(11-20) Cu4AgPt2 surface in R3m, 6.7 Å film by r2SCAN meta-GGA => average nearest-neighbor distance 2.494 Å, distance between the top and bottom atomic planes of the slab 5.817 Å, min. internuclear distance 2.381 Å
(100) SnHoMg surface in I4/mmm, 4.4 Å film by GGA-PBEsol => average nearest-neighbor distance 2.989 Å, distance between the top and bottom atomic planes of the slab 2.328 Å, min. internuclear distance 2.949 Å
(111) TaFr2Cl6 surface in Fm-3m, 18.0 Å film by r2SCAN meta-GGA => average nearest-neighbor distance 2.701 Å, distance between the top and bottom atomic planes of the slab 15.03 Å, min. internuclear distance 2.407 Å
InGaAsSb in P2221, (110) surface, 17.3 Å film by r2SCAN meta-GGA => average nearest-neighbor distance 2.571 Å, distance between the top and bottom atomic planes of the slab 16.07 Å, min. internuclear distance 2.450 Å